First-principles data

According to HSE06, a Re_Ti center in rutile (TiO2) (remark: this charge state isn't settled) has a nearest-neighbour Re–O distance, charge state 0 of 2.00 Å and an off-center displacement of Re (charge state 0) of 0.00 Å.

According to DD-RSH-CAM, a Re_Sr center in cubic SrTiO3 in No. 221 has a nearest-neighbour Re–O distance, charge state +1 of 1.93 Å and an off-center displacement of Re (charge state +1) of 1.12 Å.